Computed values

With DFT (r2SCAN), we obtain for an isolated 0.75 nm thick (101) slab of CuAl2 [I4/mcm, #140] (12-atomic-layer slab, Al-terminated on both sides, unrelaxed spacing of 0.34 Å to the subsurface Cu layer, ordered Cl adlayer of 4.3 atoms/nm² on the top surface) a vertical distance of chlorine above the slab's uppermost atom of 1.81 Å, a shortest Cl–Al adsorbate–substrate distance of 2.19 Å and a shortest Cl–Cu adsorbate–substrate distance of 2.48 Å.